Simulation summary

When double perovskite RuNiY2O6 is calculated with r2SCAN meta-GGA, the formation energy per atom is -2.5 eV atom⁻¹.

When KHoO2 (R-3m) is calculated with r²SCAN+rVV10, the formation energy per atom is -3.1 eV atom⁻¹.